First-principles data

CsGeSbBr6 (space group P312) by r2SCAN0 => calculated minimum direct band gap 4.420 eV
ZnMoN₂ (space group P6₃mc) by r²SCAN (remark: without LO-TO splitting) => highest Γ-point phonon frequency 870 1/cm